Q: What does r2SCAN give for V₂Ni₅Rh₂ (P-1)?
A: The volume is 12 Å³/atom.